Computed values

SevenNet-l3i5 (machine-learned potential) predicts that orthorhombic Ca2IrPtSn4 [No. 38] has a heat of formation of -0.7 eV atom⁻¹.

GGA-PBEsol predicts that tetragonal Ni9GeSb2 [No. 123] has a heat of formation of -0.2 eV atom⁻¹.

mBEEF gives La6InGe2 [P-62m] (remark: doubtful: it includes the strain energy of another functional's geometry) a heat of formation of -0.6 eV atom⁻¹.

SCAN+rVV10 predicts that monoclinic FeCo6NiPd [No. 8] (remark: doubtful: it includes the strain energy of another functional's geometry) has a heat of formation of 0.0 eV atom⁻¹.

r²SCAN predicts that orthorhombic Sr3Ga4 [No. 71] has a heat of formation of -0.5 eV atom⁻¹.

OFR2 gives trigonal Pd25Ge9 [No. 147] (remark: doubtful: it includes the strain energy of another functional's geometry) a heat of formation of -0.4 eV atom⁻¹.

OFR2 gives trigonal Sr3Mg2Cu2As4 [No. 164] (remark: doubtful: it includes the strain energy of another functional's geometry) a heat of formation of -1.0 eV atom⁻¹.

r²SCAN gives tetragonal Sr2Cu3Ga4Ge [No. 115] a heat of formation of -0.4 eV atom⁻¹.

r²SCAN+rVV10 gives rhombohedral CsCrSe2 [No. 166] (remark: doubtful: it includes the strain energy of another functional's geometry) a heat of formation of -1.1 eV atom⁻¹.

r²SCAN predicts that LaAu2 [Imma] has a heat of formation of -0.9 eV atom⁻¹.

BEEF-vdW predicts that Sc2Ni6Si [C2/m] (remark: doubtful: it includes the strain energy of another functional's geometry) has a heat of formation of -0.5 eV atom⁻¹.

PET-MAD-S 1.6 (machine-learned potential) gives Zn3Hg4STe6 [Cm] a heat of formation of -0.4 eV atom⁻¹.